Simulation summary

A C atom (in a molecule with no bond to the surface; bonded to 3 H and Si; one of 6 alike) of intact adsorbed SiMe3(NHSiMe3) on hydroxylated α-Al2O3 (0001) facet with bridge-bonded OH at a surface concentration of 15.3/nm² (adsorbed at a surface density of 0.73 × 10¹⁴ per cm²) was studied in PBEsol ΔSCF on r²SCAN+rVV10 geometries (remark: its lab check passed, but had no case like this), where its EB(C 1s) (adsorbate-free surface E_vac = 0, calibrated to one experimental line) equals 288.48 eV. Within PBEsol ΔSCF on r²SCAN+rVV10 geometries, a C atom (in C4H12NO3Si; bonded to N and 3 C) of the adsorbed product of the step O-SiH2(NHtBu)* + O3 → O-SiH(NHtBu)(OOOH)* (earlier: SiH2(NHtBu)2 binds at O-H and loses NHtBu as tBuNH2) on α-cristobalite SiO2(101) with 4.9 single silanols per nm² (coverage 0.61 per nm²) (remark: its lab check passed, but had no case like this; the product may have lower forms) is found to have an EB(C 1s) (adsorbate-free surface E_vac = 0, calibrated to one experimental line) of 291.70 eV.